Calculated properties

crystal; system; method; transverse strain in the plane [%]
HfPt2SSe5; free-standing 2D crystal, +1% uniaxial strain along a shortest lattice vector; GGA-PBE; -0.252
Pt2S2SeSnTe3; free-standing 2D crystal, +1.2% uniaxial strain along a shortest lattice vector; r²SCAN; -0.277
HfS2Se2V; free-standing 2D crystal, +2% uniaxial strain along a shortest lattice vector; GGA-PBEsol; -0.389
HgZnCl4; sheet, +3% uniaxial strain in its plane, at right angles to a shortest lattice vector; GGA-PBE; -2.830
CdZnF4; sheet, +3.6% uniaxial strain along a shortest lattice vector; GGA-PBEsol; -1.268
CIY; free-standing 2D crystal, +1.5% uniaxial strain in its plane, at right angles to a shortest lattice vector; LDA; -0.149
Ti2SSe3; sheet, -1.5% uniaxial strain in its plane, at right angles to a shortest lattice vector; LDA; 0.275
NiSBr; sheet, +1.5% uniaxial strain along a shortest lattice vector; LDA; -0.452
SeTeW; free-standing 2D crystal, +1% uniaxial strain along a shortest lattice vector; GGA-PBEsol; -0.172
ordered W0.5Mo0.5Te2; free-standing 2D crystal, +1% uniaxial strain along a shortest lattice vector; GGA-PBEsol; -0.274
GeSeSnTe; free-standing 2D crystal, +0.8% uniaxial strain along a shortest lattice vector; rev-vdW-DF2; -0.672
PbO (lead(II) oxide); free-standing 2D crystal, +2.4% uniaxial strain in its plane, at right angles to a shortest lattice vector; r²SCAN; -0.589
BiGeSbTe4; free-standing 2D crystal, +1.5% uniaxial strain along a shortest lattice vector; GGA-PBEsol; -0.358
ordered WSe1.5Te0.5; free-standing 2D crystal, +1.5% uniaxial strain in its plane, at right angles to a shortest lattice vector; GGA-PBEsol; -0.233
HfZrS4; sheet, +2.4% uniaxial strain along a shortest lattice vector; GGA-PBEsol; -0.462
Cl4PbSn; free-standing 2D crystal, +1% uniaxial strain along a shortest lattice vector; GGA-PBE; -0.270